DFT results

## BiSbTe3, neutral Sb antisite on the Te site (Sb(Te)) (next to 4 Bi and 2 Sb) in a sheet, relative to the pure elements, supercell of 20 atoms
PBEsol results
E_form: 1.19 eV

## AlGa4PAs4 (Cm, #8), neutral Al antisite on the Ga site (Al(Ga)) (site 2 of 4), relative to the pure elements, supercell of 30 atoms
PBEsol results
E_form: -0.25 eV

## W2Ta2Ge3Si5 (Pm, #6), neutral Ge antisite on the Si site (Ge(Si)) (site 4 of 5), relative to the pure elements, supercell of 24 atoms
PBEsol results
E_form: 0.45 eV

## NiCoSi4 (P4/mmm, #123), neutral native Si interstitial (Si(i)), relative to the pure elements, supercell of 24 atoms
PBE results
E_form: 4.02 eV

## Al3SbP2 (Cc, #9), neutral Sb antisite on the Al site (Sb(Al)) (site 1 of 3), relative to the pure elements, supercell of 36 atoms
LDA results
remark: doubtful: it includes the strain energy of another functional's geometry
E_form: 2.29 eV

## half-Heusler PdYSb, neutral vacant Y site (Va(Y)), relative to the pure elements, supercell of 24 atoms
rVV10 results
remark: doubtful: it includes the strain energy of another functional's geometry
E_form: 3.95 eV

## BiSb7 (R3m, #160), neutral vacant Sb site (Va(Sb)) (site 2 of 3), 32-atom host supercell, Sb-rich regime
r2SCAN results
remark: doubtful
E_form: 1.70 eV

## Cu2Mn2AsSb (P4mm), neutral Cu vacancy, 24-atom cell, from the pure elements
PBEsol results
E_form: -0.22 eV

## NiTiGe (Pnma, #62), neutral vacant Ge site (Va(Ge)), relative to the pure elements, supercell of 24 atoms
LDA results
remark: doubtful: it includes the strain energy of another functional's geometry
E_form: 3.95 eV

## Mo3WS6Se2 (Cm, #8), neutral vacant Mo site (Va(Mo)) (site 1 of 3), relative to the pure elements, supercell of 24 atoms
r2SCAN+D3(BJ) results
E_form: 6.05 eV

## A15 AlMo3 (Pm-3n, #223), neutral C at an interstitial site (C(i)), 32-atom host supercell, Mo-rich regime
SevenNet-l3i5 (machine-learned potential) results
E_form: 2.29 eV

## ZrZn4P2As2 (P4/mmm, #123), neutral Zn antisite on the Zr site (Zn(Zr)), relative to the pure elements, supercell of 36 atoms
PBE results
E_form: 3.32 eV

## Pd2SrAs2 (P4/nmm, #129), neutral vacant Pd site (Va(Pd)) (4-fold site), relative to the pure elements, supercell of 30 atoms
MACE-MPA-0 (machine-learned potential) results
E_form: 1.10 eV

## Fe7MnN2 (P4/mmm, #123), neutral vacant N site (Va(N)), relative to the pure elements, supercell of 40 atoms
PBE results
E_form: 1.36 eV

## epsilon-Ti2N (P4_2/mnm, #136), neutral H at an interstitial site (H(i)), 24-atom host supercell, Ti-rich regime
LDA results
remark: doubtful: it includes the strain energy of another functional's geometry
E_form: -0.91 eV

## YCeAg2Se4 (C2/m, #12), neutral vacant Ag site (Va(Ag)), relative to the pure elements, supercell of 32 atoms
PBEsol results
E_form: -0.85 eV

## Sn3Sc (P6_3/mmc, #194), neutral C at an interstitial site (C(i)), 24-atom host supercell, Sc-rich regime
r2SCAN results
remark: doubtful: it includes the strain energy of another functional's geometry
E_form: 1.69 eV

## GeSi5 (Imm2), neutral Ge interstitial, 30-atom cell, Ge-rich
PBEsol results
E_form: 3.38 eV

## Mo4S6SeTe (P3m1, #156), neutral vacant S site (Va(S)) (site 2 of 6), relative to the pure elements, supercell of 36 atoms
MACE-MPA-0+D3(BJ) (machine-learned potential) results
E_form: 3.11 eV

## K3CsIBr3 (Pm-3m, #221), neutral vacant Cs site (Va(Cs)), relative to the pure elements, supercell of 32 atoms
r2SCAN results
E_form: 5.30 eV

## graphite (C) (P6_3/mmc, #194), neutral C vacancy (Va(C)) (site 2 of 2), referenced to the elemental phases, 48 atoms per supercell, biaxial ε_∥ = +3% in (0001)
PBEsol results
remark: doubtful: it includes the strain energy of another functional's geometry
E_form: 8.32 eV

## ordered Al0.2Sc0.8N (R-3m, #166), neutral O at an interstitial site (O(i)), relative to the pure elements, supercell of 40 atoms
r2SCAN results
E_form: 0.75 eV

## MoNiP2 (P6_3/mmc, #194), neutral Mo antisite on the P site (Mo(P)), relative to the pure elements, supercell of 32 atoms
PET-MAD-S 1.6 (machine-learned potential) results
E_form: 3.27 eV

## NbTaLi2O6 (R3, #146), neutral vacant Li site (Va(Li)) (site 2 of 2), relative to the pure elements, supercell of 40 atoms
PBE results
remark: doubtful: it includes the strain energy of another functional's geometry
E_form: 5.01 eV